- bare Si(100), with buckled dimers (p(2×2)), reaction AlMe2* → AlMe* + Me* (further dissociation; following AlMe3 → AlMe2* + Me*; the grafted Al is bonded to two Si of the surface), 1.18 nm² cell: r2SCAN+rVV10 zero-point correction to the activation barrier -0.02 eV, zero-point correction to the reaction energy 0.05 eV